Calculated properties

r2SCAN+rVV10 on rescaled PBEsol geometries gives the step edge parallel to [1-10] between (110) terraces of Ir (space group Fm-3m) (vicinal model: unreconstructed (3 3 -1), single-height steps, terrace width = 5.8 Å) (remark: this method missed its lab check; not converged with the slab's thickness or the k-mesh; the unreconstructed terrace may be unstable against steps) a step energy per repeat unit along the edge of -91 meV and a step energy per unit length of -33.3 meV/Å.
RPBE on rescaled PBEsol geometries predicts that the step edge parallel to [001] between (110) terraces of Rh (space group Fm-3m) (vicinal model: unreconstructed (210), single-height steps, terrace width = 4.0 Å) (remark: the same calculation in r2SCAN+rVV10 missed its lab check) has a step energy per repeat unit along the edge of 252 meV and a step energy per unit length of 65.6 meV/Å.